Si: the Si(001) surface with 1 B, 1 P, 1 Si and 1 H added, structure ab4b00 by r2SCAN meta-GGA → E − E_initial -2.92 eV
HfO2: monoclinic HfO2 with 1 Al added, and 1 Hf and 2 O removed, in charge state +1, structure 6b77eb by PBEsol → E − E_initial -0.33 eV
SiC: 4H-SiC with 1 Al and 3 C added, and 3 Si removed, structure cf08c8 by PBEsol → E − E_initial -12.46 eV